DFT results

Calculations on the tetragonal ZnAl₂Se₄(001)/cubic Ge(100) interface, coincidence cell 2 with r2SCAN+rVV10 yield a work per unit area to separate the interface into two free surfaces of 0.748 J/m2, a minimum atom–atom distance between film and substrate of 2.46 Å and an interface dipole potential of 1.68 eV.
With r2SCAN, we obtain for Ta3Hf on amorphous ZrO2 (remark: a learned potential made the glass) a metal work function after separation from the dielectric of 3.78 eV and an unrelaxed work of adhesion of 3.85 J/m2.